First-principles data

Compound & Functional & Stretched C-H bond length in the TS geometry (bond breaking) [Å] & Imaginary frequency of the transition state (magnitude, rigid slab) [cm^-1] & Q_ads^TS (Bader, net) [e] & Zero-point vibrational energy correction to the forward reaction barrier [eV] \\
\hline
the reaction cyclo[CH2CH2CH2CH2CH]* → cyclo[CH2CH2CH2CHCH]* + H* on Ru(0001) & rev-vdW-DF2 & 1.44 & 728 & -0.18 & -0.10 \\